First-principles data

| crystal | system | functional | remark | minimum H(molecule)–Ti(surface) distance [Å] | sum of the Bader net atomic charges over the adsorbed molecule [e] |
|---|---|---|---|---|---|
| clean (100)-oriented TiN surface | hexamethyldisilazane adsorbed, 1.16 nm² periodic slab model | r²SCAN+rVV10 | - | 2.36 | -0.10 |
| a-TiO₂ slab with 4.1 surface OH per nm² | H2 adsorbed on a full inhibitor layer of bis(dimethylamino)dimethylsilane (bound by SiMe2(NMe2)2 + H* → SiC4H12N* + C2H7N; 2.0 per nm²), 1.46 nm² periodic slab model | r²SCAN+rVV10 | one patch of a glass that a learned potential made | 3.09 | 0.00 |